Simulation summary

- Ni2CoFe3(PO4)6 (R3): r2SCAN+U cobalt electric field gradient (V_zz) -21.1 ×10²¹ V/m², asymmetry parameter η of the Co EFG tensor 0.00, absolute value of eQV_zz/h at the cobalt nucleus 214 MHz, highest-frequency Co NQR line 45.8 MHz
- Zn7Sr2Si (P-4m2, No. 115): r2SCAN meta-GGA strontium electric field gradient (V_zz) 1.96 ×10²¹ V/m², asymmetry parameter η of the Sr EFG tensor 1, absolute value of eQV_zz/h at the strontium nucleus 14.4 MHz, highest-frequency Sr NQR line 2.20 MHz, silicon electric field gradient (V_zz) -2.58 ×10²¹ V/m², asymmetry parameter η of the Si EFG tensor 0.00
- RbBaTaO4 (P21/m): r2SCAN+rVV10 rubidium electric field gradient (V_zz) -8.36 ×10²¹ V/m², asymmetry parameter η of the Rb EFG tensor 0.16, absolute value of eQV_zz/h at the rubidium nucleus 27.0 MHz, highest-frequency Rb NQR line 13.5 MHz, barium electric field gradient (V_zz) -8.91 ×10²¹ V/m², asymmetry parameter η of the Ba EFG tensor 0.57
- YPd14Bi (P4/mmm): r2SCAN meta-GGA yttrium electric field gradient (V_zz) -1.95 ×10²¹ V/m², asymmetry parameter η of the Y EFG tensor 0.00, bismuth electric field gradient (V_zz) -5.10 ×10²¹ V/m², asymmetry parameter η of the Bi EFG tensor 0.00, absolute value of eQV_zz/h at the bismuth nucleus 52.1 MHz, highest-frequency Bi NQR line 8.68 MHz